Computed values

## hexagonal Al₂SeS [#187]
PBE+D3(BJ) results
V/N: 22.9 A^3/atom